Simulation summary

wurtzite ZnTe by r2SCAN+rVV10 => net magnetization 0.00 μ_B/atom
Ti2Co3CuAl2 (Pn-3m, #224) by r2SCAN (remark: the magnetic order is undecided) => net magnetization 0.00 μ_B/atom
K2Fe2TiO6 (C2221, #20) by r2SCAN => net magnetization 0.00 μ_B/atom
NiHfTe (P4/nmm, #129) by r2SCAN+rVV10 => net magnetization 0.00 μ_B/atom
Ba2WPN5 (P-1, #2) by r2SCAN => net magnetization 0.00 μ_B/atom
Sc4PtSi4 (C2/m, #12) by r2SCAN (remark: the magnetic order is undecided) => net magnetization 0.04 μ_B/atom
CaTiP2O6 (P312, #149) by r2SCAN+U => net magnetization 0.00 μ_B/atom
MgAu (P42/mmc, #131) by r2SCAN => net magnetization 0.00 μ_B/atom
Mn2ZnC (P63/mmc) by r2SCAN (remark: the magnetic order is undecided) => net magnetization 0.00 μ_B/atom
CaZnUO5 (P21/m, #11) by r2SCAN => net magnetization 0.00 μ_B/atom
AgMn2GaTe4 (C2, #5) by r2SCAN+rVV10 => net magnetization 0.00 μ_B/atom
K2Pt3TiI6Cl6 (C2/m, #12) by r2SCAN => net magnetization 0.00 μ_B/atom
CdZn2BAs4 (I-42m, #121) by r2SCAN+rVV10 => net magnetization 0.00 μ_B/atom
Dy2MnSi (Pmma) by r2SCAN (remark: 4f moments left out) => net magnetization 0.00 μ_B/atom
ScSb3Te6 (P21/c) by r2SCAN+rVV10 => net magnetization 0.00 μ_B/atom
La8CoFe3Ti4Si4N12 (P-42m, #111) by r2SCAN => net magnetization 0.01 μ_B/atom